Simulation summary

Task: estimate the MACE-MPA-0 (machine-learned potential) result for the (001) RbSbO2 surface in C2/c (4.7 Å thick).
Answer: specific surface energy 0.21 J m-2

Q: What does SCAN give for Ba4Si2Te7S in Pm (remark: doubtful: it includes the strain energy of another functional's geometry)?
A: The enthalpy of mixing ΔH_mix from the Ama2 end members Ba2SiS4 and Ba2SiTe4 is -20.31 meV atom⁻¹.

Q: What does MS-B86bl give for Mn substituting for Co in Co2AuS4 in I41/amd (1 in 8)?
A: The mean density of states in a window of roughly ±0.4 eV centred on EF is 0.333 states/eV per atom, the spin polarization near the Fermi level is 2.82 %, the cell spin magnetic moment is 2.642 μB and the largest atomic spin magnetic moment is 2.781 μB.

Task: estimate the PET-MAD-S 1.6 (machine-learned potential) result for Y2Ag2Mg3 in C2/m.
Answer: Debye temperature ΘD from the average sound velocity 240.3 K

Q: What does MVS give for the point defect S_O (6-fold site) in orthorhombic La2CuO4 (substituted fraction x = 1/16)?
A: The mean density of states in a window of roughly ±0.4 eV centred on EF is 0.146 states/eV per atom.

Task: estimate the GGA-PBEsol result for CuBi3O6 in P2/m.
Answer: heat of formation -1.06 eV per atom

Task: estimate the GGA-PBEsol result for a slab model of the (001) surface of Sc2Zr2N3 (approximately 11 Å thick, indexed in the unit cell of the ordered structure).
Answer: a-axis lattice constant 3.212 angstrom, lattice constant b 10.60 angstrom, average distance from each atom to its closest neighbor 2.148 angstrom and separation of the outermost nuclei along the surface normal 9.172 angstrom

Q: What does rVV10 give for a nanosheet of Co2Te2ClBr in Pmm2 (2 layers thick) (remark: doubtful)?
A: The E_vac − EF is 6.23 eV.